First-principles data

Crystal & Space group & System & Method & Remark & E$_f$ [eV] \\
\hline
TiAu$_2$Sn & P4/mmm, #123 & neutral vacancy on the Sn sublattice, 32-atom cell, from the pure elements & GGA-PBEsol & - & 2.12 \\
MgSc3O & Pm-3m & neutral Mg-on-Sc antisite, 40-atom cell, from the pure elements & OFR2 & doubtful: it includes the strain energy of another functional's geometry & 0.97 \\
W$_2$Mo$_7$Pt$_3$ & Pm, #6 & neutral vacancy on the Mo sublattice (site 3 of 4), 24-atom cell, from the pure elements & PET-MAD-S 1.6 (machine-learned potential) & - & 1.80 \\
VIr$_6$Rh & P4/mmm, #123 & neutral H at an interstitial site, 32-atom cell, from the pure elements & PET-OMAD-S (machine-learned potential) & - & 0.52 \\
HfZr$_6$N$_7$ & C2/m, #12 & neutral Hf-on-Zr antisite defect (site 3 of 3), 28-atom cell, from the pure elements & r²SCAN+D3(BJ) & - & 0.12 \\
NbW$_3$S$_3$Se$_5$ & Pm, #6 & neutral Nb self-interstitial, 24-atom cell, from the pure elements & rVV10 & doubtful: the cells may differ in a second way, such as a distortion that only some of them made, so their differences needn't come from the stated change & 1.32 \\
ZrTi$_5$C$_6$ & P$\bar{3}$m1, #164 & neutral vacancy on the Ti sublattice (site 3 of 3), 48-atom cell, from the pure elements & LDA & doubtful: it includes the strain energy of another functional's geometry & 9.78 \\
double perovskite CaHe$_2$ZrF$_6$ & - & neutral vacancy on the Ca sublattice, 40-atom cell, from the pure elements & r²SCAN+D3(BJ)-ATM & doubtful: the cell's symmetry or starting geometry may have kept it from a lower structure & 16.84 \\
Mg$_2$CdZn$_3$S$_6$ & Cm, #8 & neutral vacancy on the S sublattice (next to 1 Cd, 1 Mg and 2 Zn), 48-atom cell, from the pure elements & r²SCAN & - & 3.62 \\
Na$_3$Ba$_3$PBi$_2$ & P31m, #157 & neutral Na-on-Ba antisite defect, 27-atom cell, from the pure elements & HSE & doubtful: it includes the strain energy of another functional's geometry & 2.16 \\
hilgardite-1A (Ca$_2$H$_2$B$_5$O$_{10}$Cl) & P1, #1 & neutral vacancy on the O sublattice (site 5 of 10), 40-atom cell, from the pure elements & PBEsol+D3(BJ) & doubtful: it includes the strain energy of another functional's geometry & 6.33 \\
Ca$_2$Cu$_3$InGa$_4$ & P$\bar{4}$m2, #115 & neutral In-on-Ca antisite defect, 30-atom cell, from the pure elements & vdW-DF2 & doubtful: it includes the strain energy of another functional's geometry & 2.33 \\
ScZr$_2$InN & P4/mmm, #123 & neutral vacancy on the Sc sublattice, 30-atom cell, from the pure elements & MACE-MPA-0 (machine-learned potential) & - & 2.37 \\
Sc$_4$InN$_5$ & R$\bar{3}$m, #166 & neutral vacancy on the Sc sublattice (site 2 of 2), 30-atom cell, from the pure elements & SevenNet-0 (machine-learned potential) & - & 7.50 \\
Ga$_6$Al$_2$P$_3$As$_5$ & Pm, #6 & neutral Al-on-P antisite defect (site 1 of 3), 32-atom cell, from the pure elements & revTPSS & doubtful: it includes the strain energy of another functional's geometry & 2.68 \\
InGa$_3$P$_2$As$_2$ & Pmm2, #25 & neutral vacancy on the P sublattice (next to 2 Ga and 2 In), 32-atom cell, from the pure elements & HSE & doubtful: it includes the strain energy of another functional's geometry & 3.14 \\
Ca$_2$Ag$_4$ZnAl$_3$ & P$\bar{4}$m2, #115 & neutral vacancy on the Ag sublattice (site 3 of 3), 30-atom cell, from the pure elements & SevenNet-l3i5 (machine-learned potential) & - & 0.86 \\
KLa$_2$TaO$_6$ & R3, #146 & neutral Ta-on-La antisite defect (site 2 of 2), 30-atom cell, from the pure elements & MACE-MPA-0 (machine-learned potential) & - & 3.52 \\
Si$_6$C & R3m, #160 & neutral Si self-interstitial, 42-atom cell, Si-rich & GGA-PBEsol & - & 0.38 \\
TaMo$_4$Si$_3$ & C2/c, #15 & neutral vacancy on the Si sublattice (next to 8 Mo and 2 Si), 32-atom cell, from the pure elements & HSE & doubtful: it includes the strain energy of another functional's geometry & 2.68 \\
Ta$_4$NbVN$_6$ & P$\bar{6}$, #174 & neutral vacancy on the N sublattice, 36-atom cell, from the pure elements & GGA-PBEsol & - & 3.39 \\
Co$_8$Cu & I4/mmm, #139 & neutral vacancy on the Co sublattice (next to 10 Co and 2 Cu), 27-atom cell, Cu-rich & r²SCAN & - & 1.68 \\
In$_8$PAs$_3$Sb$_4$ & Pm, #6 & neutral vacancy on the Sb sublattice (site 4 of 4), 32-atom cell, from the pure elements & GGA-PBEsol & - & 2.11 \\
HfTaB$_4$ & P6/mmm, #191 & neutral Hf-on-Ta antisite defect, 54-atom cell, from the pure elements & PET-OMat-S (machine-learned potential) & - & -1.16 \\